DFT results

Formula, Space group, Case, Theory, Remark, WF shift vs. the pristine surface [eV]
aluminium (Al), #225, "silver as a solute on the (111) face, Ag_ad bound to the close-packed B-step with a triangular microfacet, one adatom per 8.5 Å step length, non-reconstructed (332) vicinal slab, 13.1 Å terraces", PBEsol, converged only to about 0.04 eV, 0.03